DFT results

Si₂BAs in I4̄2d, at 600 K by DFT (r2SCAN) -> frequency below which heat is carried in 100 nm grains (50%) 124 cm-1, frequency below which heat is carried in 100 nm grains (90%) 257 cm-1
ZnCoCr₄O₈ in F4̄3m, at 300 K by r2SCAN+U -> frequency below which heat is carried in 100 nm grains (50%) 123 cm-1, frequency below which heat is carried in 100 nm grains (90%) 276 cm-1